First-principles data

PBEsol predicts that a neutral Ba vacancy (12-fold site) in Ba₂Sr₂Cu [P4/mmm, no. 123] (cell size N_atoms = 30) has an electronic density of states near the Fermi level (within about 0.4 eV) of 1.096 states/eV per atom. r2SCAN+rVV10 gives Fe₁₁BrO₁₆ [Pmm2, no. 25] an electronic density of states near the Fermi level (within about 0.4 eV) of 0.397 states/eV per atom, a spin polarization around the Fermi energy of -87.45 % and a highest spin magnetic moment among all atomic sites of 4.007 μ_B. r2SCAN gives a neutral C vacancy (site 1 of 2) in Zr₅C₄N [C2/m, no. 12] (cell size N_atoms = 30) an electronic density of states near the Fermi level (within about 0.4 eV) of 0.221 states/eV per atom. WC gives AgAl₄ [I4/mmm, no. 139] (remark: doubtful) an electronic density of states near the Fermi level (within about 0.4 eV) of 0.343 states/eV per atom. GFN1-xTB (tight binding) gives Fe at the Mo position (next to 2 S and 4 Se) in a sheet of NbMo₃S₄Se₄ (16.7% Fe substitution) (remark: doubtful: the average over energy may be far from the value at the Fermi level itself, and can even change the other way) an electronic density of states near the Fermi level (within about 0.4 eV) of 0.430 states/eV per atom. HISS predicts that La at the U position in UAu₂Al [Pnma, no. 62] (substituted fraction x = 1/8) (remark: not the ground state) has an electronic density of states near the Fermi level (within about 0.4 eV) of 0.319 states/eV per atom, a spin polarization around the Fermi energy of 10.07 %, a net spin magnetic moment per cell of 15.83 μ_B and a highest spin magnetic moment among all atomic sites of 2.652 μ_B. HSE06 gives Y5S6 [C2/m] an electronic density of states near the Fermi level (within about 0.4 eV) of 0.310 states/eV per atom. HSE06 predicts that Mn at the Cu position in ZrCuGa [Pnma, no. 62] (substituted fraction x = 1/8) has an electronic density of states near the Fermi level (within about 0.4 eV) of 0.442 states/eV per atom, a spin polarization around the Fermi energy of 5.49 % and a highest spin magnetic moment among all atomic sites of 4.086 μ_B. r2SCAN+D3(BJ)-ATM predicts that Cu₇GaAl₄ [P1̄, no. 2] has an electronic density of states near the Fermi level (within about 0.4 eV) of 0.210 states/eV per atom. PBEsol predicts that Mg at the Ti position in TiCoSi [P6̄2m, no. 189] (16.7% Mg substitution) has an electronic density of states near the Fermi level (within about 0.4 eV) of 0.685 states/eV per atom. r2SCAN+SOC gives B substituting for C in CaLa2CBi [P4/mmm] (25% B) an electronic density of states near the Fermi level (within about 0.4 eV) of 0.507 states/eV per atom. optB88-vdW predicts that As substituting for Te (site 1 of 2) in Pt4SSe5Te2 [P3m1] (1 in 6) has an electronic density of states near the Fermi level (within about 0.4 eV) of 0.293 states/eV per atom.